{"compound": "GaN", "system": "pair made of a vacant N site and Mn substituting for Ga, net spin 4 μB at charge +3 and 3 μB at charge +2", "method": "HSE06", "remark": "such values missed their lab check", "emission width at 0 K (electron capture at charge +3) [eV]": 0.37}
{"compound": "Be", "space_group": "P6_3/mmc", "system": "in shear on (0001) along [2-1-10], other stresses relaxed", "method": "PBEsol", "true shear stress (at 17.5% shear strain) [GPa]": 19.6, "true shear stress (at 19.2% shear strain) [GPa]": 19.1, "true shear stress (at 21% shear strain) [GPa]": 17.9}
{"compound": "individual S atom on the (0001) surface of Zn", "method": "r2SCAN+rVV10", "distance to the nearest Zn atom (at the easiest hop's saddle) [Å]": 2.28, "height above the clean surface's outermost atom (at the easiest hop's saddle) [Å]": 1.82, "Bader charge (at the easiest hop's saddle) [e]": -0.85, "magnitude of its Hirshfeld spin moment (at the easiest hop's saddle) [μB]": 0.00}
{"compound": "Ru", "space_group": "Fm-3m", "system": "in shear on (001) along [110], other stresses relaxed", "method": "r2SCAN", "remark": "past the first instability in r2SCAN", "true shear stress (at 7% shear strain) [GPa]": 17.6, "true shear stress (at 10.5% shear strain) [GPa]": 24.9, "true shear stress (at 14% shear strain) [GPa]": 30.7, "true shear stress (at 17.5% shear strain) [GPa]": 34.9, "true shear stress (at 21% shear strain) [GPa]": 36.8, "true shear stress (at 24.5% shear strain) [GPa]": 35.8}
{"compound": "the intermediate in the aqueous cleavage of the Si-N bond of Si(NHSiH3)2(OH)-NHSiH3 (a cluster model of silicon nitride) by acetic acid", "system": "3 further explicit waters, etchant at 1 mol/L, associative path; at this point: adduct", "method": "B3LYP-D4/C-PCM", "Si-N distance (bond to the leaving group) [Å]": 1.985}
{"compound": "(101) surface of α-cristobalite SiO2 with 4.9 fluorine atoms per square nanometer", "system": "etch step (*O)2SiF2 + CF3(g) → (*O)SiF2• + *OCF3 (CF3• breaking the Si-O back bond, from the O side; once the site has reacted with 1 HF), 1.63 nm² cell", "method": "HSE06-D3(BJ)//r2SCAN+rVV10 with a ωB97M-V cluster correction", "remark": "r2SCAN+rVV10 missed its lab check on barriers; a lower path may exist; other bonds change too; semilocal DFT tends to lower or remove radicals' barriers", "activation barrier (from the adsorbed state) [eV]": 2.89, "transition-state energy (relative to the separated reactants) [eV]": 2.74, "reverse barrier [eV]": 2.71, "overall barrier (largest rise from any state to a later one) [eV]": 2.89}
{"compound": "gaseous InClBr", "system": "name: bromochloroindium", "method": "binary-encounter-Bethe (BEB) theory on G0W0 levels//ωB97X-D3(BJ)", "remark": "not checked against measurements", "electron-impact ionization rate coefficient (Maxwellian electrons, kT = 2 eV) [m³/s]": 4.3e-16, "electron-impact ionization rate coefficient (Maxwellian electrons, kT = 3 eV) [m³/s]": 3.4e-15, "electron-impact ionization rate coefficient (Maxwellian electrons, kT = 5 eV) [m³/s]": 2.1e-14, "electron-impact ionization rate coefficient (Maxwellian electrons, kT = 10 eV) [m³/s]": 9.6e-14}
{"compound": "c-BN", "system": "vanadium substituting for B, charge -1, spin 3/2, about C3v symmetry, nucleus: B with 4 N at 1.50 to 1.59 Å, 2.57 Å from the atom with the most spin, mean of 3 alike", "method": "r2SCAN on HSE06 geometries", "remark": "in a test radical the isotropic part was over 25% off the all-electron value", "isotropic ¹¹B hyperfine coupling a [MHz]": 4.00, "axial ¹¹B hyperfine coupling b (A∥ = a + 2b) [MHz]": 1.31}